Task: estimate the r2SCAN result for a Zn atom (neighbours O at 1.90, 1.96, 2.02 and 2.14 Å; nearest metal In at 2.82 Å; 1.96 Å from the defect) at an O vacancy (charge +2; the missing O was bonded to 1 In and 3 Zn; nearest metals Zn at 2.0 Å, In at 2.2 Å, Zn at 2.4 Å, Zn at 2.7 Å and Zn at 3.3 Å) in amorphous InGaZnO4 (remark: such values missed their lab check; a learned potential made the glass; includes a lasting rearrangement of the glass).
Answer: C_Q(⁶⁷Zn) -22.0 MHz and asymmetry parameter of the nuclear quadrupole interaction 0.81

Q: What does DD-r²SCAN give for Br incorporated on the O sublattice in alpha-quartz silicon(IV) oxide (space group P3_221) (M_tot = 1 μ_B at q = 0, M_tot = 0 μ_B at q = -1)?
A: The configuration-coordinate difference ΔQ between the q = 0 and q = -1 equilibrium geometries is 7.52 amu^½ Å and the largest single-atom relaxation between charge states 0 and -1 is 0.55 Å.